Calculations on Co4NiPtAl6 (C2/m) with PET-OMat-S (machine-learned potential) yield an average volume per atom of 12 Å³/atom.

Calculations on Sc5Ag4Sn (P4/mmm) with HSE06 yield an average volume per atom of 21 Å³/atom.

With rev-vdW-DF2, we obtain for Ga2S2Se (C2/m) an average volume per atom of 20 Å³/atom.

With rSCAN, we obtain for CdIn2GeN4 (I-42m) an average volume per atom of 14 Å³/atom.